Computed values

| Crystal | System | Method | Remark | Result |
|---|---|---|---|---|
| *N2O → *N2 + *O on CH2CHCH2*-precovered Mo(110), 2.7 CH2CHCH2* nm⁻² | supercell area of 1.12 nm² | r2SCAN+rVV10//rev-vdW-DF2 | not checked against measurements; an adsorbed state may be short-lived; it may split as it lands | reaction energy E_rxn, non-interacting separate adsorbates -3.29 eV |
| HCOOH* dissociation to CHOH* and O* on the Rh(211) surface at a Cp precoverage of 1.7 nm⁻² | supercell area of 1.78 nm² | rev-vdW-DF2 | not checked against measurements; the search may have missed a lower arrangement of the layer | reaction energy E_rxn, non-interacting separate adsorbates -0.27 eV |
| elementary step Ir(CH2CHCH2)3* + * → Ir(CH2CHCH2)2(CH2CHCH)* + H* on Ir(100) | - | rev-vdW-DF2 | this method puts whole depositions too far uphill | reaction energy E_rxn, non-interacting separate adsorbates -3.83 eV |
| clean amorphous HfO2 surface | etch step F2(g) → 2 F (together on 1 Hf), with the surface's Hf-O and O-O formed, and O-Hf parted (F2 breaking its F-F bond), 1.19 nm² supercell | r2SCAN+rVV10 | not checked against measurements; one patch of a glass that a learned potential made; other bonds change too | reaction energy referenced to the separated reactants -3.97 eV |